Calculated properties

When the surface reaction CH3CH2C(O)CHCHCHCH_ads → CH3CHC(O)CHCHCHCH_ads + H_ads on single-crystal Rh(111) is calculated with rev-vdW-DF2, the C-H distance in the transition state (breaking bond) is 1.42 Å, the magnitude of the transition state's imaginary frequency (rigid slab) is 653 cm-1, the net Bader charge on the adsorbate in the transition state is -0.60 e and the zero-point correction to the forward barrier is -0.18 eV.
We ran r2SCAN+rVV10 on rescaled r2SCAN geometries on O trapped at a vacancy of Ti in Ti2AlC (P63/mmc) (O next to 3 Ti, one Al atom moved from its own site to a site of Ti, including the vacancy's formation, O taken from H2O with release of H2, removed Ti referred to the pure element) (remark: not checked against measurements) and found that its solution energy (without zero-point energy) is 2.30 eV and its solution energy (with zero-point energy from r2SCAN) is 2.07 eV.
We ran PBEsol on r2SCAN geometries on an interstitial In atom in hydrogenated amorphous silicon containing 10 at.% hydrogen (E_F at midgap) (remark: not checked against measurements; a learned potential made the glass; the cell was lower at charge 0, which isn't counted; this method may prefer other sites) and found that its most stable charge state is 1 e.
When an inhibitor layer of pinacolborane (bound by HBpin → BC6H12O2* + ½ H2) on clean Mo(110) (supercell area of 1.54 nm²) is calculated with RPBE//r2SCAN+rVV10 (remark: r2SCAN+rVV10 missed its lab check on layers' densities and losses; this form may be reached only by further steps), the reaction energy per added molecule (from 0 to 0.7 per nm²) is -0.14 eV, the reaction energy per added molecule (from 0.7 to 1.3 per nm²) is 0.02 eV, the reaction energy per added molecule (from 1.3 to 2 per nm²) is 0.44 eV and the reaction energy per added molecule (from 2 to 2.6 per nm²) is 0.54 eV.
We ran DFT-HSE06 on V_O in low-density a-InGaZnO4 (4.75 g/cm³) (site-averaged) (remark: a learned potential made the glass; not checked against measurements) and found that its lowest single-hop barrier (charge +2, the vacancy moves) is 0.68 eV.
When an N atom (in Cl3H3MoN2; bonded to 2 H and N; donating an H bond to O) of the adsorbed product of the step O-MoCl4* + N2H4 → O-MoCl3(NHNH2)* + HCl (earlier: MoCl5 binds at O-H and loses Cl as HCl) on (101) face of alpha-cristobalite SiO2 carrying 4.9 hydroxyls per square nanometre as single silanols (surface concentration Γ = 0.61 nm⁻²) is calculated with r2SCAN ΔSCF on r2SCAN+rVV10 geometries (remark: its lab check passed, but had no case like this; the product may have lower forms), the core-level N 1s binding energy (from the vacuum level of the adsorbate-free surface, calibrated to one measured line) is 405.88 eV.
When the gas-phase ion-pair formation e⁻ + isoprene → CH3CCH2⁺ + C2H3⁻ + e⁻ (parent molecule: 2-methyl-1,3-butadiene) is calculated with B2GP-PLYP-D3(BJ)//ωB97X-D3(BJ) (remark: not checked against measurements), the thermochemical threshold energy at 0 K is 11.64 eV.
We ran DFT-r2SCAN on an O atom (of a hydroxyl; neighbours In at 2.11 Å (which has 5 O), In at 2.15 Å (5 O); H at 0.990 Å; 0.99 Å from the defect) at interstitial H (charge +1; as a hydroxyl; nearest metals In at 2.6 Å, In at 2.6 Å, In at 2.7 Å, In at 3.2 Å and In at 3.5 Å) in amorphous multicomponent oxide with In, Ga and Zn cations in a mole ratio of 4:1:1 (remark: not checked against measurements; a learned potential made the glass; the structure isn't a minimum in HSE06; without the cell's charged background, about 0.2 eV higher per unit of positive charge; with the core hole its sign may differ) and found that its initial-state O 1s binding-energy shift (relative to its element's mean in the defect-free film) is 0.41 eV and its initial-state O 1s binding-energy shift (relative to the same atom without the defect) is 0.87 eV.
When Cu3Au-type ZrIr3 is calculated with DFT-PBEsol (remark: not checked against measurements), the electron-phonon coupling constant λ is 0.397, the transport electron-phonon coupling constant λ_tr is 0.411 and the logarithmic average phonon energy ω_log is 15.6 meV.
We ran DD-PBE0 + transition-state theory with r2SCAN prefactors on O-vacancy defect in an a-Ga-Zn-O film composition of Ga:Zn = 5:1 (atomic) (N = 174 atoms, sample 2) (remark: a learned potential made the glass; not checked against measurements) and found that its activation energy of the defect's diffusivity (charge +2, 100 to 400 °C) is 1.78 eV and its log10 of the diffusivity's Arrhenius prefactor in cm²/s (charge +2, 100 to 400 °C) is -0.4.
We ran ωB97M-V//r2SCAN+rVV10 on the reaction O-H* + Si(nPr)(OMe)3 → O-Si(nPr)(OMe)2* + MeOH (Si(nPr)(OMe)3 = trimethoxy(propyl)silane) on hydroxylated (-111) surface of monoclinic ZrO2, with 4.5 bridging OH groups per nm² (supercell area of 1.33 nm²) (remark: not checked against measurements) and found that its reaction energy (from the separated reactants to the adsorbed products) is -2.06 eV, its reaction energy (from the separated reactants to the separated products) is -1.19 eV and its desorption energy of the gaseous product is 0.87 eV.
We ran a collision-limit estimate on ωB97M(2)//PBE0-D3(BJ) on the gas-phase reaction Ru(iPr-amd)3 → Ru(iPr-amd)2 + iPr-amd (iPr-amd: N,N'-diisopropylacetamidinato) (remark: not checked against measurements) and found that its log10 of an upper bound on the high-pressure rate constant in s⁻¹ (200 °C) is -13.5, its log10 of an upper bound on the high-pressure rate constant in s⁻¹ (300 °C) is -7.1 and its log10 of an upper bound on the high-pressure rate constant in s⁻¹ (400 °C) is -2.7.
We ran DFT-r2SCAN on S in place of Mo at the MoSi2(110) (tetragonal) / TaN(0001) (WC-type, Ta-terminated) coincidence interface (areal solute density 1/0.71 nm⁻², commensurate 4:9 surface cells, θ = 0.1°, ε(TaN) = 2.8%, 2.5%) (remark: this method missed its lab check; an idealized interface, with no sites tried inside the TaN; the host has moments that may be an artifact; the conductor would break within itself first) and found that its Rice-Wang change in the work of separation per solute atom (negative if embrittling) (solute on the MoSi2 fracture surface) is -3.01 eV and its change in the work of separation per area (solute on the MoSi2 fracture surface) is -0.68 J/m².
We ran HSE06 (relaxed in HSE06) on interstitial N2 in a-InGaZnO with In:Ga:Zn = 2:1:1 (at a site beside a void where it rests at charge 0 as an N2 molecule, with N bonded to In at 2.53 Å, and N bonded to Zn at 2.36 Å, In at 2.61 Å, Fermi level at the conduction band minimum, against N2 gas) (remark: a learned potential made the glass; not checked against measurements; without dispersion; one site in one model) and found that its formation energy (charge 0) is 1.62 eV.
We ran r2SCAN+rVV10 on polar orthorhombic (Pca21) ZrO2 with Dy on 6.25% of the cation sites and compensating vacancies on 1.56% of the O sites (fully relaxed Zr30Dy2O63 supercell, one special quasi-random structure) (remark: not checked against measurements) and found that its Hill bulk modulus is 206 GPa and its Hill shear modulus is 99 GPa.
We ran r2SCAN+rVV10 on one Sb adatom on unsupported monolayer 1H-MoS2 with both S sites of one vertical column occupied by O (transition state for permeation through the layer) (remark: the saddle is unconfirmed) and found that its distance from the sheet's mid-plane is 0.48 Å, its Bader charge of Sb is 1.19 e, its Hirshfeld moment of Sb is 0.15 μB, its net spin moment is 1 μB, its shortest Sb-O distance is 1.97 Å and its shortest Sb-Mo distance is 2.51 Å.
We ran r2SCAN+rVV10 on wz-GaN:Ca,Hf with 4.17% Ca and 4.17% Hf as percentages of all cation sites (zero stress, single Ga44Ca2Hf2N48 SQS, homogeneous polarization switching via the nonpolar h-BN-like phase) (remark: this method missed its lab check; real films switch at far lower fields) and found that its intrinsic coercive field from the path's steepest slope (forward) is 35.9 MV/cm and its intrinsic coercive field from the path's steepest slope (backward) is 34.9 MV/cm.
We ran HSE06 on r2SCAN+rVV10 geometries on 1L-SnS (SnS-type) (nonpolar phase at the polar phase's lattice constants, under +1% biaxial strain) (remark: not checked against measurements) and found that its energy relative to the polar form is 142.08 meV per 4-atom cell.
We ran DFT-r2SCAN on interstitial zinc (Zn_i) in wurtzite aluminum nitride and found that its Bader charge of the Zn atom (defect charge +2) is 0.94 e and its Bader charge of the Zn atom (defect charge 0) is -0.30 e.
We ran r2SCAN+rVV10//rev-vdW-DF2 on the reaction 2 MoOCl4(g) + 7 SiH2I2(g) → MoSi2(s) + MoO2Cl2(g) + 3/2 SiCl4(g) + 7/2 SiI4(g) + 7 H2(g) (remark: this method missed its lab check, putting depositions too far uphill) and found that its electronic reaction energy is -5.58 eV, its reaction free energy with each gas at 1 bar (200 °C) is -7.10 eV, its reaction free energy with each gas at 1 bar (300 °C) is -7.37 eV and its reaction free energy with each gas at 1 bar (400 °C) is -7.65 eV.
We ran RPBE-D3//r2SCAN+rVV10 on AlMe2(OiPr) adsorbed on bare monoclinic HfO2(-111) (associative (non-dissociative) adsorption at 0.76 nm⁻²) (remark: not checked against measurements; counts from the monomer, though the vapour can be largely dimers) and found that its adsorption energy (negative if bound) is -2.81 eV.
We ran RPBE//rev-vdW-DF2 on the surface reaction CH2C(C)C(C)CHO_ads → CH2C(C)C(C)CO_ads + H_ads on single-crystal Ru(0001) and found that its activation barrier from the adsorbed reactant is 0.58 eV.
We ran ωB97M-V//ωB97X-D3(BJ) on the gas-phase fragmentation of the rearranged CoO2⁺ cation to O⁺ and neutral CoO (remark: not checked against measurements; unsure, as CCSD(T) disagrees; spin-contaminated; lacks the spin-orbit correction) and found that its dissociation energy at 0 K is 8.20 eV.
We ran transition-state theory on optB88-vdW//r2SCAN+rVV10 on the reaction C6H17N2Si* + H2 → SiMe2(NMe2)2 + H* at a full inhibitor layer of bis(dimethylamino)dimethylsilane (bound by SiMe2(NMe2)2 → SiC6H17N2* + ½ H2; 0.7 per nm²) on clean Co(0001) (1.47 nm² supercell, gas pressure 10 Pa) (remark: r2SCAN+rVV10 missed its lab check on layers' densities and losses) and found that its Arrhenius activation energy of desorption of the gaseous product (250 °C) is 1.23 eV and its log10 of the rate constant of desorption of the gaseous product in s⁻¹ (250 °C) is 8.8.